Crystal, Symmetry, Case, Method, Remark, Quadrupole coupling eQVzz/h of ²⁵Mg [MHz], Net spin on the atom (in its Voronoi cell) [electrons]
MgO, Fm-3m, "Ga on Mg's site next to interstitial H, charge +1, spin 1/2, about C4v symmetry, nucleus: Mg with 6 O at 2.04 to 2.20 Å and 1 H at 2.28 Å, 2.28 Å from the atom with the most spin, mean of 4 alike", DD-PBE0 on HSE06 geometries, this charge is never the stable one, -4.08, -0.001